When RbLi4La [P6/mmm] (-3% uniaxial strain along [0001]) is calculated with LDA, the frequency of the lowest Γ-point optical mode (negative values denote imaginary frequencies) is 41.54 cm⁻¹.
We ran PBEsol on Li₂W₃O₉ [P3̄m1] and found that its mean atomic volume is 12.2 A^3/atom.